| Compound | Space group | Method | Remark | Result |
|---|---|---|---|---|
| CFGd2 | R-3m | r²SCAN | - | volume 16.9 Å³/atom |
| Rh3In-covered osmium (0001) strained by +2% and held at 110 °C under 10000 Pa | - | RPBE | counted from water less hydrogen | energy of adsorbed O 0.91 eV |
| (001)-oriented BaGeNi surface | Pnma | RPBE | - | barrier to splitting gaseous NH3 in RPBE 0.52 eV; barrier to splitting adsorbed NH3 in RPBE 0.94 eV; transition-state energy for splitting NH3 in RPBE 0.52 eV; adsorption energy of whole NH3 in RPBE -0.43 eV; energy of NH3's fragments side by side in RPBE -0.49 eV |
| HfN on 2.4 nm HfO2 and 0.5 nm SiO2, oxygen plane with 2 C and 1 N | - | PBEsol interface line-up with HSE06 oxide band edges | - | effective work function 4.38 eV |